Compound	Symmetry	Case	Theory	Cleavage energy Ecl [J/m^2]
W2SSe3	Pmc21	nanosheet, 2 layers	PET-OMat-S+D3(BJ) (machine-learned potential)	0.58
NiNb2S5	Cmcm	nanosheet, 2 layers	PBE+D3(BJ)	0.49
chloromagnesite (anhydrous magnesium chloride)	-	nanosheet, 1 layer	r²SCAN+D3(BJ)	0.20
Mg2SiSe6S	R3	nanosheet, 1 layer	PBE+D3(BJ)	0.33